tetragonal SrLa<sub>2</sub>Ag(110) surface [P4mm], 8.0 Å film by HSE03 => computed band gap 0.00 eV
trigonal ScAl<sub>2</sub>In<sub>3</sub>N<sub>6</sub> [P31m] by r2SCANh => computed band gap 2.39 eV
Pb4CdSeS2Te2 [C2/m] by hybrid DFT (HSE06) => computed band gap 1.09 eV
triclinic ZrTiSn<sub>2</sub>S<sub>4</sub>Se<sub>4</sub> [P-1] by v2-sregTM => computed band gap 0.00 eV
orthorhombic Hf<sub>3</sub>TiN [Amm2] by hybrid DFT (HSE06) => computed band gap 0.00 eV
monoclinic InGaSe<sub>3</sub> [P2<sub>1</sub>/m], sheet, 1 layer by GAM => computed band gap 1.18 eV
monoclinic TiNbCo<sub>2</sub>Al<sub>2</sub> [Pm] by DFT (r2SCAN) => computed band gap 0.00 eV
CoNi3Al3 [Imm2], (100) surface, 5.3 Å film by hybrid DFT (HSE06) => computed band gap 0.00 eV